Calculated properties

(101) surface of α-cristobalite SiO$_2$ with 4.9 Q³ silanols/nm², band of the O-H stretch of OH bonded to Si (2 modes per cell) at the reacting site before the step O-H* + SiMe2(NMe2)2 → O-SiMe2(NMe2)* + HNMe2, lateral cell size 1.6 nm²
functional: DFT-PBEsol
⟨d⟩ of the stretching bonds: 0.979 Å

initially bare diamond(100), with symmetric dimers (2×1), after adsorbing 4.0 F per nm², reaction F(g) → F(surface), 1.01 nm² cell
functional: RPBE//r2SCAN+rVV10
remark: r2SCAN+rVV10 missed its lab check on metals; r2SCAN+rVV10's magnetism here may be an artefact
average ΔE of reaction over the coverage range from zero to the present coverage: -4.47 eV

thermal ALD of TaSi2 on Si-terminated TaSi2(10-12) from TaCp(CO)4, then SiH2Cl2, doses: 10 Pa for 2 s then 100 Pa for 10 s, with 5 s purges
functional: a mean-field microkinetic model on r2SCAN+rVV10//rev-vdW-DF2 (worse than guessing on published processes)
remark: this model missed its lab check; the model has no sink for the precursor's carbon, so any that stays limits growth; some by-products' volatility is assumed; saturation is unsure, as dense layers rebuild the surface; no growth of TaSi2, with solid SiC favoured; that may be false, as this functional puts deposition too far uphill
net GPC (Si, 400 °C): 0.00 atoms/nm²
net GPC (Ta, 400 °C): 0.00 atoms/nm²

the reaction Al(CH3CH(CH2)CH3)2(CH3)* → Al(CH3CH(CH2)CH3)2* + CH3* on Al-terminated Al3Ti(110)
functional: harmonic transition-state theory on RPBE//rev-vdW-DF2
remark: no saddle, as the path falls straight to the products; further bonds break past the saddle; the reactant is unbound in this method, so this means little
log10 k$_f$(200 °C) in s⁻¹: 12.1
log10 k$_f$(300 °C) in s⁻¹: 12.2
log10 k$_f$(400 °C) in s⁻¹: 12.2

indium gallium zinc oxide [R3m, #160], lithium in an interstitial position (Li$_{i}$), Δμ$_i$ = 0 for all elements, relative to the elemental phases
functional: r2SCAN with HSE06 band edges
remark: a lower state may be missing; not checked against measurements
formation energy ΔE$_f$ with the Fermi level at the center of the bandgap: -2.14 eV
lowest-formation-energy charge state at midgap: 1 e

gas-phase reaction SiMe3(CH2SiMe3) → SiMe3 + CH2SiMe3
functional: r2SCAN-D4//PBE0-D3(BJ)
ΔH$_{diss}$(298 K) of the bond: 353.2 kJ mol⁻¹

gas-phase dissociative electron attachment e⁻ + Rh(C5Me5)(C2H4) → Rh(C2H4)⁻ + C5Me5
functional: ωB97M-V//ωB97X-D3(BJ)
remark: not checked against measurements; spin-contaminated
minimum energy thermochemically required for the reaction at 0 K: 2.84 eV

B-Ta2O5 [C2/c], Na on Ta's site, in the growth that favours it most, with chemical potentials relative to the elements of -3.26 eV for Na and -8.07 eV for Ta
functional: r2SCAN with HSE06 band edges
remark: not checked against measurements
E$_{form}$ at the VBM (q = +4): 2.75 eV
E$_{form}$ at the VBM (q = +2): 5.16 eV
E$_{form}$ at the VBM (q = +1): 5.76 eV
E$_{form}$ at the VBM (q = 0): 6.76 eV
E$_{form}$ at the VBM (q = -1): 8.44 eV
E$_{form}$ at the VBM (q = -4): 13.61 eV

SiF4 adsorbed on Si(111), with one H on each top Si atom, coverage 0.87 per nm², intact
functional: rev-vdW-DF2//r2SCAN+rVV10
remark: not checked against measurements
ΔE$_{ads}$ (negative means binding): -0.14 eV

surface reaction SiI$_2$CH$_3$_ads → SiICH$_3$_ads + I_ads on single-crystal Cu(111)
functional: rev-vdW-DF2
remark: the saddle is mainly another motion than the bond's breaking; further bonds break past the saddle
Si-I bond length in the transition state (breaking bond): 2.87 Å
magnitude of the imaginary vibrational wavenumber at the saddle point, slab kept rigid: 75 cm-1
net adsorbate charge at the transition state from Bader analysis: -0.23 e
zero-point energy contribution to the forward activation barrier: -0.01 eV

a-TiO$_2$ with a surface OH coverage of 4.1 per nm², reaction O-H* + MoO2(acac)2 → O-MoO2(acac)* + Hacac (MoO2(acac)2 = bis(acetylacetonato)dioxomolybdenum), lateral cell area: 1.46 nm²
functional: HSE06-D3(BJ)//r2SCAN+rVV10
remark: not checked against measurements; one patch of a glass that a learned potential made
final-state energy with products adsorbed, relative to reactants at infinite separation: -1.78 eV
ΔE, separated reactants → separated products: -1.02 eV
overall energy change from isolated reactants to isolated products (with annealing of the surface): -1.48 eV
energy of desorption of the volatile product: 0.77 eV

ZrO$_2$:Ce (Pca2₁, Ce on 12.5% of cation sites), (111) film, biaxial strain ε = +2%, one quasi-random cation arrangement in a Zr$_{28}$Ce$_4$O$_{64}$ cell
functional: r2SCAN+rVV10
mass density: 6.022 g/cm³
effective IR-active phonon frequency: 266 cm-1